{"compound": "8-formula-unit BaZrO3 perovskite supercell with 6 Hf substituted for Zr", "system": "one quasi-random cell, stress-free, space group P4/mmm, pseudocubic axes a ≤ b ≤ c, single domain at 0 K and fixed strain", "method": "r2SCAN+rVV10 with PBEsol's Born charges and ε∞", "remark": "not checked against measurements", "large-signal ε_r (E ∥ c, ±1 MV/cm)": 38.1, "induced dipole moment per unit volume along c in a 1 MV/cm field [μC/cm²]": 3.29, "stored energy density at 1 MV/cm along the c axis [J/cm³]": 1.66}
{"compound": "α-quartz GeO2", "space_group": "P3121, #152", "system": "interstitial ruthenium diffusion, path: the lowest for long-range travel along one line, charge +1", "method": "DFT-HSE06", "remark": "the supercell may bias an open shell's anisotropy; not checked against measurements", "slope of migration energy vs. tensile biaxial strain in the (001) plane [meV/%]": -45, "minimum strain derivative of the migration barrier over orientations, uniaxial stress along [100] (tensile strain positive) [meV/%]": -46, "max. dE_m/dε over orientations (uniaxial stress ∥ [100], tensile ε > 0) [meV/%]": 1}
{"compound": "amorphous In-Ga-Zn-O (In:Ga:Zn = 2:1:3)", "system": "O atom (bonded to 1 In, 1 Ga and 2 Zn at 1.84 to 2.25 Å), defect-free, quenched sample 6", "method": "LAK on r2SCAN geometries", "remark": "such values missed their lab check; a learned potential made the glass; the sign means little, as η is near 1", "¹⁷O quadrupole coupling constant (C_Q) [MHz]": -1.97}
{"compound": "a-InGaO (In:Ga = 1:5)", "system": "O atom (bonded to 1 In and 2 Ga; 3.19 Å from the defect) at an O vacancy holding one H (charge -1; as H on metal; the missing O was bonded to 3 Ga; nearest metals Ga at 1.6 Å, Ga at 1.8 Å, Ga at 2.5 Å, Ga at 3.4 Å and Ga at 3.6 Å)", "method": "DFT-r2SCAN", "remark": "such values missed their lab check; a learned potential made the glass; metals trap two of the electrons, and in HSE06 such forms are almost never as stable as charge +1", "¹⁷O quadrupole coupling constant (C_Q) [MHz]": 7.60, "quadrupolar asymmetry": 0.24}
{"compound": "4H-CSi", "system": "F_C–As_Si center, 4H polytype, charge +1, spin 1/2, on the hexagonal site of Si and the quasi-cubic site of C, about C1 symmetry, nucleus: Si with 3 C at 1.86 to 1.88 Å, with the most spin", "method": "r2SCAN on HSE06 geometries", "remark": "the isotropic part lacks core polarization", "²⁹Si Fermi contact term [MHz]": -452, "²⁹Si anisotropic hyperfine parameter b (with A∥ = a + 2b) [MHz]": -60.6}
{"compound": "ferromagnetic Ni(100) with one Ni atom at a depth of 3.4 Å replaced by Pt", "method": "BEEF-vdW on rescaled rev-vdW-DF2 geometries", "remark": "the same calculation in rev-vdW-DF2 missed its lab check on pure metals", "Pt-for-Ni substitutional energy E_subst (reference states: pure solid Pt, pure ferromagnetic solid Ni) [eV]": -0.14, "energy change on moving the impurity to this site from an equivalent site 5.2 Å below the surface [eV]": -0.01}
{"compound": "gas-phase ion-pair formation e⁻ + CoCp(CO)(NMe3) → Co(CO)(NMe3)⁺ + Cp⁻ + e⁻", "method": "PBE0-D3(BJ)//ωB97X-D3(BJ)", "remark": "not checked against measurements; the double hybrid and the other functionals disagree; a ground state's spin is unsure", "thermodynamic threshold (T = 0 K) [eV]": 6.71}
{"compound": "Si(110), with one F on each top Si atom", "system": "etch step (*Si)SiF3 + Cl(g) → *Si• + SiClF3(g) (Cl• breaking the last Si-Si back bond; once the site has reacted with 2 F2), 1.25 nm² cell", "method": "transition-state theory on RPBE//r2SCAN+rVV10", "remark": "r2SCAN+rVV10 missed its lab check on barriers; a barrierless path may exist; semilocal DFT tends to lower or remove radicals' barriers; without the halogen atom's spin-orbit coupling", "log10 of the gas-surface reaction rate per open site in s⁻¹ at 1 Torr and 25 °C, gas phase as the initial state": -0.9, "log10 of the gas-surface reaction rate per open site in s⁻¹ at 1 Torr and 250 °C, gas phase as the initial state": 1.4, "log10 of the gas-surface reaction rate per open site in s⁻¹ at 1 Torr and 600 °C, gas phase as the initial state": 2.7}
{"compound": "reaction ZrHF3* → ZrF3* + H* on Al-terminated D023-ZrAl3(110)", "method": "RPBE//rev-vdW-DF2", "transition-state energy relative to the adsorbed reactant [eV]": 0.60}
{"compound": "clean (001)-oriented C54 TiSi2 surface", "system": "surface Ti atom (bonded to 8 Si, and to N of the adsorbate; 0.1 Å above the adsorbate-free surface's top heavy atom) beside intact adsorbed W(NtBu)2(NMe2)2, coverage 0.64 per nm²", "method": "RPBE ΔSCF on r2SCAN+rVV10 geometries", "remark": "its lab check passed, but had no case like this; the thin slab distorts; the surface is metastable, as it has a lower form; partly dissociated, with a bond stretched by over 18%; a bond of the surface opens", "titanium 2p3/2 core-electron binding energy shift (ΔCEBE) from the same level in the substrate [eV]": 0.66}
{"compound": "subsurface interstitial C under the Al-terminated Al3Ti(110) surface", "system": "1.4 C atoms/nm², most stable site 2.15 to 5 Å deep", "method": "BEEF-vdW on rescaled rev-vdW-DF2 geometries", "remark": "the same calculation in rev-vdW-DF2 missed its lab check on pure metals", "energy of absorption of carbon with respect to gaseous CH4 minus 2 H2 (negative when exothermic) [eV]": 1.64, "energy difference ΔE with respect to C at the surface adsorption site [eV]": -0.65}
{"compound": "wurtzite BeO", "space_group": "P63mc", "system": "interstitial H next to interstitial H, charge 0, C3v symmetry, local vibrational mode: the highest of 3, mainly a stretch of H-H", "method": "RPBE at r2SCAN's lattice", "mode frequency (harmonic) [cm-1]": 4694}
{"compound": "the aqueous cleavage of the Si-O bond of Si(CH2Cl)(CH3)2-OSiH3 (a cluster model of a silylated oxide or low-k film) by water", "system": "3 further explicit waters, in pure water, associative path", "method": "r2SCAN-D4/SMD//B3LYP-D4", "remark": "this method missed its lab check", "Gibbs free energy of the reactant complex relative to the separated reactants at 25 °C [kJ mol⁻¹]": 20.2, "activation free energy from the separated reactants to the first transition state (Si–O bond formation) at 25 °C [kJ mol⁻¹]": 122.8, "Gibbs free energy at 25 °C of adduct intermediate Int1 referenced to the infinitely separated reactants [kJ mol⁻¹]": 116.4, "ΔG of the second intermediate vs. separated reactants (adduct, 25 °C) [kJ mol⁻¹]": 118.2, "ΔG of TS3 vs. separated reactants (Si-O bond breaking, 2 H transfers, 25 °C) [kJ mol⁻¹]": 115.9, "Gibbs free energy change from the separated reactants to the product complex at 25 °C [kJ mol⁻¹]": 26.6}
{"compound": "TiTaN2", "space_group": "I41/amd", "system": "Ge migration by the vacancy mechanism, an ordered alloy, on N's site, paired with a vacancy of N", "method": "DFT-r2SCAN", "Bader atomic charge of germanium in the transition-state configuration [e]": -1.11, "local magnetic moment on Ge in the transition state [μ_B]": 0, "defect relaxation volume in the saddle-point configuration [Å³]": 17.1, "d_min(Ge-Ti) at the TS [Å]": 2.22, "d_min(Ge-Ta) at the TS [Å]": 2.34, "d_min(Ge-N) at the TS [Å]": 2.59}
{"compound": "hydroxylated (001) surface of monoclinic HfO2 with 7.6 bridging OH groups per nm²", "system": "intact adsorbed HCOOH, coverage 0.95 per nm²", "method": "r2SCAN on r2SCAN+rVV10 geometries", "remark": "at best metastable, as a reacted form is lower", "change in the vacuum energy level from the adsorbate-free to the adsorbate-covered surface [eV]": -0.34}
{"compound": "bare monoclinic ZrO2(-111)", "system": "surface Zr atom (bonded to 6 O, and to C of the adsorbate; 1.3 Å below the adsorbate-free surface's top heavy atom; one of 3 alike) beside intact adsorbed MgCp2, coverage 0.75 per nm²", "method": "PBEsol ΔSCF on r2SCAN+rVV10 geometries", "remark": "its lab check passed, but had no case like this; partly dissociated, with a bond stretched by over 18%; less sure for a transition metal in a compound", "zirconium 3d5/2 core-electron binding energy shift (ΔCEBE) from the same level in the substrate [eV]": 0.01}
{"compound": "amorphous In-Ga-Zn-O (In:Ga:Zn = 3:2:1)", "system": "O atom (bonded to 2 In, 1 Ga and 1 Zn; 3.44 Å from the defect) at interstitial H (charge -1; as H on metal; nearest metals In at 1.8 Å, Ga at 1.9 Å, Ga at 2.3 Å, In at 2.6 Å and Ga at 3.7 Å)", "method": "HSE06 on r2SCAN geometries", "remark": "such values missed their lab check; a learned potential made the glass; usually not the lowest form at this charge; includes a lasting rearrangement of the glass; the sign means little, as η is near 1", "¹⁷O quadrupole coupling constant (C_Q) [MHz]": 3.45}
{"compound": "cleavage of SiCl3N(C(CH3)(NCH(CH3)2))(CH(CH3)2)* into N,N'-diisopropylacetamidinate (iPr-amd*) and SiCl3* on Ni/Si-terminated NiSi(010) in the b < a < c setting", "system": "iPr-amd: N,N'-diisopropylacetamidinate", "method": "harmonic transition-state theory on RPBE//rev-vdW-DF2", "remark": "a lower, chelated state may have been missed; the path may rise further; may include a sideways shift of the top layer, which this method favours; only an estimate, as no saddle converged; the reactant is unbound in this method, so this means little", "log10 k_f(200 °C) in s⁻¹": -4.4, "log10 k_f(300 °C) in s⁻¹": -1.5, "log10 k_f(400 °C) in s⁻¹": 0.5}
{"compound": "OH-terminated α-cristobalite SiO2(101) with 4.9 OH nm⁻² as single silanols", "system": "reaction O-AlMe(OiPr)* + OH → O-AlMe(OCMe2)* + H2O (hydrogen abstraction by a radical; following O-H* + AlMe2(OiPr) → O-AlMe(OiPr)* + CH4; the grafted Al is bonded to one O and one OH of the surface), 1.63 nm² cell", "method": "r2SCAN+rVV10", "position of the slab's highest filled level on the vacuum scale prior to the reaction step [eV]": -6.75, "slab LUMO energy relative to vacuum before the reaction step [eV]": -1.47, "E_HOMO (slab, vs. vacuum, after reaction, any gas product removed) [eV]": -4.04, "E_LUMO of the reacted slab vs. vacuum (any gas-phase product removed) [eV]": -1.56}
{"compound": "a single Cl adatom on bare InAs(110)", "method": "DFT-PBEsol", "remark": "not checked against measurements", "adsorption energy referenced to the isolated gas-phase atom (negative if bound) [eV]": -2.585}
{"compound": "Si0.5Ge0.5(100) decorated with OH on each dimer's Si atom and H on its Ge atom, zigzag along the row", "system": "band of the Si-O stretch of O bonded to Hf and Si (mixed with the symmetric N-C stretch of CH3 bonded to N; Hf-O stretch of O bonded to Hf and Si; one mode per cell) at the reacting site after the step O-H* + Hf(NMe2)4 → O-Hf(NMe2)3* + HNMe2, 1.2 nm² cell", "method": "rev-vdW-DF2", "remark": "one random arrangement of the alloy; the product may have lower forms", "harmonic normal-mode frequency [cm-1]": 980}
{"compound": "amorphous In-Ga-Zn-O (In:Ga:Zn = 10:1:1)", "system": "O atom (bonded to 3 In and 1 Zn; to 3 In without the defect; 3.63 Å from the defect) at interstitial H (charge -1; as a hydroxyl; nearest metals In at 2.5 Å, In at 2.7 Å, In at 2.8 Å, Ga at 2.8 Å and Ga at 2.9 Å)", "method": "LAK on r2SCAN geometries", "remark": "such values missed their lab check; a learned potential made the glass; it may ionize in a larger cell; metals trap two of the electrons, and in HSE06 such forms are almost never as stable as charge +1", "¹⁷O quadrupole coupling constant (C_Q) [MHz]": 3.51}
{"compound": "HfO4Zr", "space_group": "Pc, #7", "system": "F_O–F_O center, polar orthorhombic phase, Hf and Zr in alternate (001) planes, charge +1, spin 1/2, on the O site with 1 Hf and 2 Zr at a mean 2.11 Å and the O site with 2 Hf and 1 Zr at a mean 2.11 Å, about C1 symmetry, nucleus: Zr with 7 O at 2.03 to 2.30 Å, 3.47 Å from the atom with the most spin", "method": "r2SCAN on HSE06 geometries", "remark": "hardly checked against measurements for such a metal; this charge is never the stable one; the orbital term is left out, and may be large; the isotropic part lacks core polarization; in a test radical the isotropic part was over 25% off the all-electron value", "⁹¹Zr dipolar hyperfine term T (A∥ = a_iso + 2T) [MHz]": 0.62}
{"compound": "a-InZnO (In:Zn = 1:2)", "system": "O atom (neighbours Zn at 2.05 Å (which has 4 O), Zn at 2.07 Å (4 O), Zn at 2.07 Å (5 O), In at 2.16 Å (5 O)), defect-free, quenched sample 6, 1 eV broadening, energy scale calibrated to ZnO's measured peak", "method": "LAK with a full core hole on r2SCAN geometries", "remark": "not checked against measurements; a learned potential made the glass", "X-ray absorption cross-section σ at O K-edge peak 1 of 4 [Mb]": 0.85, "cross section at the 2nd of 4 maxima in the O K-edge NEXAFS [Mb]": 0.90, "O K-edge absorption cross section at the 3rd of 4 peaks [Mb]": 0.83, "σ_peak (O K-edge, peak 4 of 4) [Mb]": 0.51}
{"compound": "beta-Ga2O3 (010) (clean surface)", "system": "F atom (bonded to 2 Ga of the surface) of reacted SiF4 (split into F3Si (on Ga and O) and F (on Ga)), coverage 0.73 per nm²", "method": "PBEsol ΔSCF on r2SCAN+rVV10 geometries", "remark": "its lab check passed, but had no case like this; the surface is metastable, as it has a lower form; other products may be lower", "F 1s binding energy (referenced to the vacuum level of the adsorbate-free surface, calibrated to one measured line) [eV]": 691.38}
{"compound": "amorphous In-Ga-Zn-O (In:Ga:Zn = 1:4:1)", "system": "H atom (of a hydroxyl; nearest O at 0.965 and 2.16 Å; its O has In at 2.08 Å (which has 5 O), Ga at 2.13 Å (5 O), In at 2.36 Å (6 O)) at interstitial H (charge -1; as a hydroxyl; nearest metals Ga at 2.5 Å, Ga at 2.7 Å, In at 2.7 Å, In at 2.7 Å and Zn at 2.8 Å)", "method": "HSE06 on r2SCAN geometries", "remark": "such values missed their lab check, which had only other elements; a learned potential made the glass; metals trap two of the electrons, and in HSE06 such forms are almost never as stable as charge +1; includes a lasting rearrangement of the glass", "C_Q (e²qQ/h) of ²H [MHz]": 0.298, "quadrupolar asymmetry": 0.03}
{"compound": "hexacoordinate site on the (01-12) face of GaF3", "system": "ligand transfer F* + TiCl4 → Cl* + TiFCl3, which hands Cl to a top Ga atom (originally bonded to 6 F), 2.01 nm² cell", "method": "HSE06-D3(BJ)//r2SCAN+rVV10", "remark": "not checked against measurements", "adsorption energy of the unreacted molecule (negative = exothermic) [eV]": -1.45, "overall reaction energy, separated reactants to separated products [eV]": -0.24, "reaction energy to the adsorbed products, referenced to the separated reactants, excluding desorption [eV]": -0.82, "E_des of the gaseous product [eV]": 0.58, "reaction energy from the separated reactants to the separated products, in the surface's lowest form found [eV]": -0.45}
{"compound": "intermediate in the aqueous cleavage of the Si-C bond of SiF3-CH2OH (a cluster model of a low-k film, as made or after a plasma) by water", "system": "3 further explicit waters, in pure water, associative path; at this point: adduct", "method": "B3LYP-D4/C-PCM", "length of the Si–C bond to the leaving group [Å]": 1.891, "new Si–O bond length [Å]": 1.690, "new bond–leaving group bond angle [deg]": 121}
{"compound": "SiO2 layer on the (1-100) surface of GaN", "system": "O vacancy (charge +2; 5.5 Å into the amorphous SiO2 from the interface; nearest its centre are Si at 2.0 Å, O at 2.4 Å and O at 2.4 Å) in a stack", "method": "PBEsol on HSE06 geometries", "remark": "atoms' shifts narrowly missed their lab check; one small model of the interface", "defect-induced initial-state Si 2p core-level shift for one atom 2.0 Å from the defect center [eV]": 3.03, "change in O 1s binding energy on introducing the defect (initial-state model, single-atom value, 3rd highest among 3 kinds of site 2.4 Å from the defect centre) [eV]": 1.65, "defect-induced ΔE_B(O 1s) (initial state, one atom 2.4 Å from the defect center, 2nd highest of 3 distinct values there) [eV]": 2.16, "defect-induced O 1s XPS binding energy shift in the initial-state approximation for the one atom of the highest-valued of 3 types located 2.4 Å from the center of the defect [eV]": 2.86, "defect-induced initial-state O 1s core-level shift for one atom 2.5 Å from the defect center [eV]": 2.74, "defect-induced initial-state Si 2p core-level shift for one atom 2.7 Å from the defect center [eV]": 2.56}
{"compound": "short-circuited Rh(111)/Hf0.5Zr0.5O2(111)/Rh(111) capacitor with the film in the ferroelectric Pca2_1 phase", "system": "6 cation planes thick, ordered alloy, fcc Rh strained to fit the film, abrupt single-domain model, polarization counted from cubic fluorite, with 1 O removed for each outermost cation at its top interface, at the bottom electrode", "method": "RPBE on r2SCAN+rVV10 geometries", "remark": "the same calculation in r2SCAN+rVV10 missed its lab check; includes any change in the interface's bonding", "electron barrier change ΔΦ_n upon polarization switching (away from the electrode minus toward it) [eV]": -0.18}
{"compound": "ligand redistribution Mo(C2H5)Cl3(g) + Zn(C2H5)2(g) → Mo(C2H5)2Cl2(g) + Zn(C2H5)Cl(g)", "method": "ωB97X-D3(BJ)", "Mo-C bond length in the first product (bond formed by the reaction) [Å]": 2.07, "Mayer bond index for the Mo-C bond formed in the first product": 1.04, "q_Hirshfeld(Mo) in product 1 [e]": 0.55, "d(Zn–Cl) of the new bond in the second product [Å]": 2.11, "Mayer bond order between the newly bonded Zn and Cl atoms in the second product": 1.02, "Hirshfeld atomic charge of Zn in the second reaction product [e]": 0.50}
{"compound": "amorphous InGaZnO4 generated with a cooling rate of 3 K/ps", "system": "In atom (bonded to 4 O and 1 H; to 5 O without the defect; 2.02 Å from the defect) at an O vacancy holding two H (charge +2; as one H on metal and a hydroxyl; the missing O was bonded to 2 In and 2 Zn; nearest metals In at 2.1 Å, In at 2.1 Å, Zn at 2.2 Å, Zn at 2.5 Å and Ga at 3.4 Å)", "method": "DFT-r2SCAN", "remark": "such values missed their lab check, which had only other elements; a learned potential made the glass", "¹¹⁵In C_Q [MHz]": -264, "quadrupolar asymmetry": 0.51}